When Ni₂ZnSn₄ (space group R3̄m) is calculated with HSE06 (remark: doubtful: it includes the strain energy of another functional's geometry), the heat of formation is -0.18 eV per atom. When ordered In₀.₅Al₀.₅P (space group P4̄m2) is calculated with r²SCAN+D3(BJ), the theoretical direct band gap is 2.140 eV. Experimentally, In0.5Al0.5P (alloy, F-43m) has a smallest direct gap of 2.61 eV (film, 6e+17 carriers per cm³, p-type cladding layer in laser structure, photoreflectance). We ran LDA on C₁₄H₆Br₂O₂ (space group P1̄) and found that its theoretical direct band gap is 1.212 eV. When SrMnO₃ (space group R3̄c) is calculated with r²SCAN (remark: not the ground state), the heat of formation is -2.58 eV per atom.